DFT results

We ran r2SCAN+U on the (100) surface of Sr4Cu2O7 (P21/c) and found that its surface formation energy is 0.66 J/m².